Computed values

Q: What does r²SCAN give for an interstitial Ta atom in ordered Ga0.125Al0.875N in Cm, No. 8 (an ordered alloy)?
A: The Bader charge of the Ta atom (defect charge +5) is 2.52 e, the Bader charge of the Ta atom (defect charge +3) is 1.60 e, the Bader charge of the Ta atom (defect charge +1) is 1.37 e, the Bader charge of the Ta atom (defect charge 0) is 1.73 e and the Bader charge of the Ta atom (defect charge -1) is 1.56 e.

Q: What does transition-state theory on ωB97M-V//PBE0-D3(BJ) give for the gas-phase reaction SiPh(OMe)3 + H2O → SiPh(OH)(OMe)2 + MeOH (remark: not checked against measurements; the barrier from the reactants' complex may be much higher)?
A: The log10 of the rate per molecule in s⁻¹ under 100 Pa of the co-reactant (200 °C) is -9.3, the log10 of the rate per molecule in s⁻¹ under 100 Pa of the co-reactant (300 °C) is -7.4 and the log10 of the rate per molecule in s⁻¹ under 100 Pa of the co-reactant (400 °C) is -6.1.

Q: What does r²SCAN give for an In atom (bonded to 6 O; to 5 O without the defect; 2.77 Å from the defect) at interstitial H (charge +1; as a hydroxyl; nearest metals Ga at 2.5 Å, Zn at 2.7 Å, In at 2.8 Å, Ga at 3.4 Å and Ga at 3.4 Å) in amorphous In-Ga-Zn oxide (In:Ga:Zn = 1:3:2) (remark: such values missed their lab check, which had only other elements; a learned potential made the glass)?
A: The quadrupole coupling C_Q of ¹¹⁵In is 307 MHz and the field-gradient asymmetry η is 0.41.

Q: What does LAK on r²SCAN geometries give for a Ga atom (bonded to 4 O; 2.17 Å from the defect) at an O vacancy holding one H (charge +1; as H on metal; the missing O was bonded to 1 In and 2 Ga; nearest metals Ga at 1.8 Å, Ga at 2.2 Å, In at 2.3 Å, In at 3.2 Å and Ga at 3.2 Å) in a-InGaO (In:Ga = 3:1) (remark: such values missed their lab check; a learned potential made the glass)?
A: The quadrupole coupling C_Q of ⁷¹Ga is 41.0 MHz.

Q: What does harmonic transition-state theory on r²SCAN+rVV10//rev-vdW-DF2 give for the reaction RuO2* → RuO* + O* on Ru(0001) precovered with 3.9 O per nm² (1.02 nm² cell) (remark: the same calculation in rev-vdW-DF2 missed its lab check on clean surfaces' barriers; the layer rearranges into a higher form than its reference, and a lower one may exist; any barrier to entering the layer is left out)?
A: The log10 of the reaction probability per collision from the gas (300 °C, if the layer doesn't block it) is 0.0.

Task: estimate the r²SCAN+rVV10 result for the etch step (*O)3Si(OH) + HF(g) + NH3(g) → (*O)3SiF + H2O(g) + NH3(g) (HF replacing OH, with NH3 as the proton's relay) on a-SiO2 with 4.1 OH/nm² (at a site where one Si atom starts bonded to O at 1.60, O at 1.63, O at 1.64, O at 1.64 Å, 1.45 nm² cell) (remark: one patch of a glass that a learned potential made; one site of one small amorphous model; the surface is metastable, as it has a lower form).
Answer: length of the new Si-F bond in the product 1.59 Å

Task: estimate the rev-vdW-DF2 result for the surface reaction MoCl5* + SiCl3* ⟶ MoCl4* + SiCl4* on the Si-terminated Mo3Si(110) slab (remark: this method missed its lab check; the top lies below the separated reactants or products).
Answer: activation barrier from the separately adsorbed reactants 0.63 eV

Q: What does r²SCAN give for an interstitial Cu atom in cubic diamond (carbon) (in the lowest form on its migration path) (remark: a rival form or path lies close; this method missed its lab check)?
A: The relaxation volume (charge 0) is 16.8 Å³.

Q: What does LAK on r²SCAN geometries give for an O atom (bonded to 3 Ga; 2.90 Å from the defect) at an O vacancy (charge 0; the missing O was bonded to 1 Ga and 2 Zn; nearest metals Ga at 1.5 Å, Zn at 1.7 Å, Zn at 1.9 Å, Ga at 2.7 Å and Ga at 2.7 Å) in amorphous InGaZnO4 quenched at 270 K/ps (remark: such values missed their lab check; a learned potential made the glass; includes a lasting rearrangement of the glass)?
A: The quadrupole coupling C_Q of ¹⁷O is 6.31 MHz.

Q: What does scalar-relativistic r²SCAN give for an isolated system of one neutral osmium atom and one neutral platinum atom (lowest electronic state found, head-on collision, by centre-of-mass energy) (remark: not checked against measurements)?
A: The distance of closest approach (at 1000 eV) is 0.775 Å and the distance of closest approach (at 3000 eV) is 0.587 Å.

Q: What does LAK on r²SCAN geometries give for a Ga atom (bonded to 4 O; to 5 O without the defect; 2.85 Å from the defect) at interstitial H (charge -1; as H on metal; nearest metals Ga at 1.6 Å, Ga at 1.9 Å, Ga at 2.8 Å, Ga at 2.9 Å and Ga at 2.9 Å) in non-crystalline Ga2O3 (remark: such values missed their lab check; a learned potential made the glass; usually not the lowest form at this charge)?
A: The quadrupole coupling C_Q of ⁷¹Ga is -20.7 MHz.

Q: What does PBEsol + Boltzmann transport with a constant mean free path give for Ca2Pt2In in C2/c (r2SCAN structure, axes b < c < a) (remark: the same calculation in r2SCAN missed its lab check; the mean Hall coefficient's sign depends on the scattering that is assumed)?
A: The ordinary weak-field Hall coefficient at 295 K (negative if electron-like) (averaged over directions) is 2.13 ×10⁻¹⁰ m³/C.

Task: estimate the DD-PBE0 result for Cl on O's site in amorphous In-Ga-Zn oxide (In:Ga:Zn = 2:2:1) (at an O site originally bonded to In at 2.12 Å, Zn at 2.13 Å, In at 2.19 Å, In at 2.25 Å, Fermi level at the conduction band minimum, against ½Cl2 and ½O2) (remark: a learned potential made the glass; not checked against measurements; one site in one model).
Answer: formation energy (charge +1) 1.72 eV

Q: What does HSE06 give for fluorine substituting for oxygen in amorphous gallium zinc oxide with Ga:Zn = 1:2 (at an O site originally bonded to Ga at 1.89 Å, Zn at 1.96 Å, Zn at 2.01 Å, Zn at 2.02 Å, Fermi level at the conduction band minimum, against ½F2 and ½O2) (remark: a learned potential made the glass; not checked against measurements; one site in one model; the ion has left its site, so it's more like an interstitial near a neutral vacancy)?
A: The formation energy (charge -1) is 0.28 eV.

Task: estimate the transition-state theory on r²SCAN+rVV10 result for the reaction NH2* + aniline → NHPh* + NH3 on amorphous Si3N4 with 4.3×10¹⁴ cm⁻² NH2 and 4.3×10¹⁴ cm⁻² NH (1.16 nm² cell, gas at 10 Pa) (remark: not checked against measurements; its edge-sharing tetrahedra may be unusually reactive; one patch of a glass that a learned potential made; the slab has a lower form; with estimated vibrations).
Answer: Arrhenius activation energy of desorption of the gaseous product (250 °C) 0.49 eV, log10 of the prefactor of desorption of the gaseous product in s⁻¹ (250 °C) 16.4 and log10 of the rate constant of desorption of the gaseous product in s⁻¹ (250 °C) 11.7

Task: estimate the PBE0-D3(BJ)//ωB97X-D3(BJ) result for the gas-phase dissociative ionization e⁻ + Al(NMe3) → Al + NMe3⁺ + 2 e⁻ (remark: not checked against measurements).
Answer: thermochemical threshold energy at 0 K 8.27 eV